Simulation summary

We ran Stillinger-Weber (force field) on a 2D slab of MoWSe4 (+2.4% uniaxial strain along the shortest lattice vector, other dimensions fixed) (remark: without LO-TO splitting) and found that its highest optical phonon frequency at Γ is 392 cm⁻¹.

When Cu4SnSiO8 (space group F-43m) is calculated with PBE, the atomic volume is 10.8 Å3/atom.

When Zr4HfO10 (space group #87) (+1.5% (100) biaxial strain) is calculated with PBE, the calculated band gap E_g is 3.15 eV.

We ran PET-MAD-S 1.6 (machine-learned potential) on In4O4SSe (space group Pmmm) (-1% biaxial strain in the (001) plane) and found that its atomic volume is 17.1 Å3/atom.

We ran PBE+D3(BJ) on ReZrS4 (space group #187) and found that its density is 5.797 g/cm3, its average nearest-neighbor distance ⟨d_NN⟩ is 2.475 Å, its cell parameter a is 3.379 Å, its unit cell dimension c is 11.75 Å and its mean bond length between the Zr site and its 6 nearest neighbours is 2.535 Å.

We ran PBE+D3 on rhombohedral CsGeBr3 (space group R3m) and found that its atomic volume is 35.8 Å3/atom.

When RuHfPb2O6 (space group #225) is calculated with PBE, the atomic volume is 13.3 Å3/atom.

When AlB3N4 (space group #44) (at 1 gigapascals) is calculated with PBEsol+D3(BJ), the calculated band gap E_g is 2.22 eV.

When PdS2 (space group #164) is calculated with r²SCAN+rVV10 (remark: doubtful: it includes the strain energy of another functional's geometry), the relative energy E_rel (reference: Pbca structure) is 100.3 meV/atom.

We ran PBEsol on a 2D slab of AlGaMnS4 (same cell size and shape as MnGaAlSe4) and found that its N(E) within ~0.2 eV of E_F is 0.253 states/eV per atom, its spin polarization near the Fermi level is 20.91 % and its maximum local spin moment is 3.941 Bohr magnetons.

When a 2D slab of MoS2 (in-plane uniaxial ε = -1.6%, ⊥ shortest lattice translation) is calculated with HSE06, the calculated band gap E_g is 2.24 eV.

When CdAgLi2 (space group #216) is calculated with PET-OMat-S (machine-learned potential), the polycrystalline shear modulus in the Voigt-Reuss-Hill approximation is 7.82 GPa, the E_Hill is 22.04 GPa, the elastic stiffness constant C11 is 41.21 GPa, the elastic stiffness constant C12 is 39.80 GPa and the elastic stiffness constant C44 is 22.80 GPa.

When Ga2SbAs (space group #156) (P3m1 site ordering, fraction of unlike pairs = 12%) is calculated with PET-OMat-S+D3(BJ) (machine-learned potential), the relative energy vs. the P3m1 ordering with 25% heteroatomic pairs is -0.966 meV/atom.

When a 2D slab of AuCl (strained -1% along both in-plane axes) is calculated with PBE, the electron band mass is 2.62 m0.

When PdTe2 (space group P-3m1) (at 3 GPa) is calculated with PBEsol (remark: doubtful), the avg. Fermi velocity v_F is 6.621 10⁵ m/s.

When TaTiSiGe (space group #25) (-0.8% (010) biaxial strain) is calculated with PET-OMAD-S (machine-learned potential), the atomic volume is 15.5 Å3/atom.